DFT results

r2SCAN + T-matrix and Boltzmann transport predicts that Cu at an interstitial site in cubic diamond (carbon) (q = +1, n$_{def}$ = 1 × 10²⁰ cm⁻³, no scattering by free carriers) (remark: this method missed its lab check on dopants that give free carriers; rough, as a distortion around the defect is nearly unstable) has a defect contribution to the mean phonon scattering rate at 4 THz of 29 ns⁻¹, a defect contribution to the mean phonon scattering rate at 6 THz of 27 ns⁻¹, a defect contribution to the mean phonon scattering rate at 8 THz of 44 ns⁻¹, a defect contribution to the mean phonon scattering rate at 12 THz of 180 ns⁻¹, a defect contribution to the mean phonon scattering rate at 16 THz of 310 ns⁻¹ and a defect contribution to the mean phonon scattering rate at 24 THz of 200 ns⁻¹.
r2SCAN + T-matrix and Boltzmann transport gives H at an interstitial site in zinc-blende aluminium arsenide (q = -1, n$_{def}$ = 1 × 10²⁰ cm⁻³, no scattering by free carriers) (remark: this method missed its lab check on dopants that give free carriers; the defect's scattering is probably a little low) a defect contribution to the mean phonon scattering rate at 0.5 THz of 0.013 ns⁻¹, a defect contribution to the mean phonon scattering rate at 1 THz of 0.24 ns⁻¹, a defect contribution to the mean phonon scattering rate at 1.5 THz of 1.7 ns⁻¹, a defect contribution to the mean phonon scattering rate at 2 THz of 15 ns⁻¹, a defect contribution to the mean phonon scattering rate at 3 THz of 71 ns⁻¹ and a defect contribution to the mean phonon scattering rate at 4 THz of 46 ns⁻¹.
HSE06 (partly with r2SCAN force constants) + T-matrix and Boltzmann transport predicts that Ba incorporated on the C sublattice in zinc-blende carborundum (q = +4, n$_{def}$ = 1 × 10²⁰ cm⁻³, no scattering by free carriers) (remark: the same calculation in r2SCAN missed its lab check on dopants that give free carriers; the defect's scattering is probably a little low; from a small supercell, whose images affect the defect strongly) has a defect contribution to the mean phonon scattering rate at 2 THz of 310 ns⁻¹, a defect contribution to the mean phonon scattering rate at 3 THz of 19 ns⁻¹, a defect contribution to the mean phonon scattering rate at 4 THz of 18 ns⁻¹, a defect contribution to the mean phonon scattering rate at 6 THz of 51 ns⁻¹, a defect contribution to the mean phonon scattering rate at 8 THz of 190 ns⁻¹ and a defect contribution to the mean phonon scattering rate at 12 THz of 220 ns⁻¹.
HSE06 (partly with r2SCAN force constants) + T-matrix and Boltzmann transport predicts that Mg on Si's site in diamond cubic Si (Fd-3m) (charge -2, no free-carrier scattering, 1e20 defects/cm³) (remark: the same calculation in r2SCAN missed its lab check on dopants that give free carriers) has a defect contribution to the mean phonon scattering rate at 1 THz of 0.18 ns⁻¹, a defect contribution to the mean phonon scattering rate at 1.5 THz of 0.98 ns⁻¹, a defect contribution to the mean phonon scattering rate at 2 THz of 3.7 ns⁻¹, a defect contribution to the mean phonon scattering rate at 3 THz of 190 ns⁻¹, a defect contribution to the mean phonon scattering rate at 4 THz of 200 ns⁻¹ and a defect contribution to the mean phonon scattering rate at 6 THz of 110 ns⁻¹.